DFT results

Q: What does hybrid DFT (HSE06) give for orthorhombic Al2MnGeN4 in Pmn21?
A: The calculated band gap is 3.69 eV.

Task: estimate the DFT (r2SCAN) result for rhombohedral Sc2C3N6 in R-3c.
Answer: calculated band gap 3.69 eV